Computed values

At the RPBE level, ordered Mg0.25Cd0.5Zn0.25O (Pm, #6) (applied [100]–[010] shear of +1.8%) shows a strain energy of 0.419 meV/atom and a shear component of the stress tensor of 0.494 GPa.